DFT results

Calculations on Au on Si's site with added H near the interface of SiO2 on Si(001) (3.6 Å into the Si from interface 1) with HISS (remark: one site in one model; not checked against measurements) yield a binding energy (positive if bound) relative to a free H atom (charge +1 before and after) of 2.42 eV, a binding energy (positive if bound) relative to a free H atom (charge 0 before and after) of 2.56 eV, a binding energy (positive if bound) relative to a free H atom (charge -1 before and after) of 2.24 eV, a binding energy (positive if bound) relative to a free H atom (charge -2 before and after) of 2.27 eV, a binding energy (positive if bound) relative to a free H atom (Fermi level at the VBM of Si) of 2.42 eV and a binding energy (positive if bound) relative to a free H atom (Fermi level at mid-gap of Si) of 2.53 eV.

Calculations on the nearest metal to an H on metal at an O vacancy holding one H (charge -1; with two electrons trapped on metals) in a-InGaZnO (In:Ga:Zn = 3:1:2) with LAK on r2SCAN geometries (remark: such values missed their lab check; a learned potential made the glass; most sites may ionize in a larger cell; most sites are probably less stable than at charge +1) yield a size of the quadrupole coupling C_Q of ⁷¹Ga (highest of 4 sites where that is Ga) of 27.2 MHz and a scatter (1σ) of the size of the quadrupole coupling C_Q of ⁷¹Ga (over 4 sites where that is Ga) of 3.0 MHz.

Calculations on the P–N complex (P_N–N_i) in alpha-GaN (charge 0, spin 1/2, about Cs symmetry, nucleus: Ga with 4 N at 1.91 to 1.96 Å, 4.7 Å from the atom with the most spin, mean of 2 alike) with PBEsol on HSE06 geometries yield a quadrupole coupling eQVzz/h of ⁶⁹Ga of 7.98 MHz and a net spin on the atom (in its Voronoi cell) of 0.005 electrons.

With rev-vdW-DF2, we obtain for the reaction CO* → C* + O* on Ir(111) precovered with 7.8 CO per nm² (1.03 nm² cell) (remark: the layer rearranges into a higher form than its reference, and a lower one may exist) a C-O distance in the transition state (breaking bond) of 1.85 Å, a magnitude of the transition state's imaginary frequency (rigid slab) of 471 cm-1, a net Bader charge on the adsorbate in the transition state of -0.92 e and a zero-point correction to the forward barrier of -0.09 eV.